DFT results

Formula	Symmetry	Method	Energy of formation [eV per atom]
cubic Sr2NbMoO6	Fm-3m	r²SCAN+U	-3.01
orthorhombic TlAgNpSe3	Cmcm	r²SCAN+rVV10	-1.01
tetragonal Cu12Zn3Ga	P4/mmm	r²SCAN	-0.08
tetragonal Rb5AuBr4	I4/mmm	r²SCAN+rVV10	-1.61
cubic TaNi3S4	P-43m	r²SCAN	-0.64
triclinic C13H10BrF3N2O2	P-1	r²SCAN+rVV10	-0.38
monoclinic K2CrHf2Se6	C2/m	r²SCAN+rVV10	-1.42
monoclinic LiAg4Cl7	Cm	r²SCAN	-0.80